Crystal	Symmetry	Case	Method	Remark	Result
Al4PtCoRu2	Cmmm	neutral Co vacancy defect, 32 atoms per supercell, pure elements as reference	r2SCAN meta-GGA	-	defect formation energy 1.30 eV
In4Ag	I4/mmm	neutral Ag vacancy defect, 25 atoms/cell	DFT-LDA	doubtful	density of states within about 0.4 eV of the Fermi level 0.410 states/eV per atom